Computed values

fluorinated w-ZnO(10-10), 11.9 F nm⁻², surface Zn atom (bonded to 2 F and O, and to Cl of the adsorbate; 1.3 Å below the adsorbate-free surface's top heavy atom) beside reacted BCl3 (split into BCl2 (on O) and Cl (on Zn)), θ = 0.75 nm⁻² by HSE06 ΔSCF on r²SCAN+rVV10 geometries (remark: its lab check passed, but had no case like this; the surface is metastable, as it has a lower form; its calibration, in a metal, may not carry over; other products may be lower) => core-level Zn 2p3/2 binding energy (from the vacuum level of the adsorbate-free surface, calibrated to one measured line) 1028.83 eV